Simulation summary

LC-ωPBE-D3(BJ)/SMD//B3LYP-D4 gives the formation of P(O)(OH)2(OGe(OH)3) and HF from H3PO4 and GeF(OH)3 in water (1 M in pure H2O, no dissociation, no explicit solvent waters) (remark: checked against only a few measurements; the continuum hydrates HF too weakly) a Gibbs energy of reaction at 25 °C of 26.9 kJ/mol.

PBE0-D3(BJ)/SMD//B3LYP-D4 gives the Si(NH2)2F-NH2 + H3O⁺ acid hydrolysis reaction in water (Si–N cleavage, silicon nitride cluster model) (3 added explicit waters, c(etchant) = 1 mol/L, associative path instead of the lowest path located) (remark: this method missed its lab check; ωB97M-V's Si-N barriers are far below those from measured etch rates) a Gibbs energy barrier at 25 °C (largest rise from the reactants or any minimum reached first) of 51.8 kJ/mol.

HSE06-D3(BJ)//r²SCAN+rVV10 predicts that the reaction O-H* + Ru(tmm)(CO)3 → O-Ru(CO)3(tmm·H)* (Ru(tmm)(CO)3 = tricarbonyl(trimethylenemethane)ruthenium) at a full inhibitor layer of butylphosphonic acid (bound by BuPO3H2 + OH* → PC4H10O3* + H2O; 3.4 per nm²) on a-SiO2 with an OH site density of 4.1 sites/nm² (1.45 nm² surface unit cell) (remark: not checked against measurements; a structure isn't fully relaxed; from a constrained structure, not a true saddle; one patch of a glass that a learned potential made; the slab has a lower form) has a transition-state energy (relative to the separated reactants) of 3.29 eV, an activation barrier (from the adsorbed state) of 4.04 eV and a shift of the transition-state energy by the inhibitor (inhibited less uninhibited surface, each at its best site) of 3.17 eV.

r²SCAN+rVV10 predicts that the reaction Si-C + H2 → Si-H + H-C of one molecule with one Si-C bond in hybrid organosilica glass (SiCOH) with CH2 substituted for one in four bridging oxygens (simulation cell Si32C16O48H32) (cleavage product of one typical scissile bond (1.86 Å), from attack at Si bearing 2 O and 2 C, leaving-group C attached to 2 H and 2 Si at 107°, 110° and 115° to the original bond) (remark: the glass is a bond-switching model) has a distance from the attacked Si to the leaving C of 3.18 Å, a distance from the attacked Si to the molecule's attacking H of 1.47 Å, a distance from the molecule's attacking H to the transferred H of 2.22 Å and a distance from the leaving C to the transferred H of 1.09 Å.